With HSE06@PBE, we obtain for monoclinic ordered WS0.75Se1.25 (Pm) (biaxially strained by -1.6% in the (001) plane) a computed smallest direct gap of 1.631 eV.
Calculations on tetragonal HfTiGe (P4/nmm) (biaxially strained by +3% in the (110) plane) with DFT-HSE06 yield a density of states within about 0.2 eV of the Fermi energy of 0.497 states/eV per atom.
With DFT-HSE06, we obtain for trigonal SnAs4Se7 (P-3m1) (under uniaxial strain of +1.2% in the [11-20] direction) a computed smallest direct gap of 0.578 eV.
With DFT-r2SCAN, we obtain for Ga4AlB3P8 (Pmm2) a theoretical density of 3.612 g/cc, a ⟨dNN⟩ of 2.168 Å, a unit-cell edge length a of 3.587 Å, a lattice constant b of 7.209 Å, a cell parameter along the c axis of 10.42 Å and an average distance from the P site to its first coordination shell of 2.212 Å.
Calculations on hcp iron (P6_3/mmc) with DFT-r2SCAN yield a density of states within about 0.2 eV of the Fermi energy of 1.141 states/eV per atom and a mean carrier speed at the Fermi energy of 3.754 10⁵ m/s.
With DFT-PBEsol, we obtain for tetragonal FeCo2Ni (I4/mmm) a ΔEf of 0.01 eV per atom.
With DFT-PBEsol, we obtain for rhombohedral Ge2SiC (R3m) an average volume per atom of 15.9 Å³ per atom.
With DFT-HSE06, we obtain for rhombohedral ordered Ga0.75Al0.25As0.75Sb0.25 (R3m) (biaxially strained by +2.4% in the (0001) plane) a lattice strain perpendicular to the (0001) planes of -1.015 %.